Simulation summary

α-cristobalite SiO2(101) surface with 4.9 single silanol groups per nm², band of the rock of CH3 bonded to C (the highest in wavenumber of 3 such; one mode per cell) at the reacting site after the step O-HfCl3* + iPrOH → O-HfCl2(OiPr)* + HCl (earlier: HfCl4 binds at O-H and loses Cl as HCl), 1.6 nm² surface cell | rev-vdW-DF2 (remark: not checked against measurements; the product may have lower forms) | integrated IR absorption intensity per cell, polarised along the surface normal: 0.0 km/mol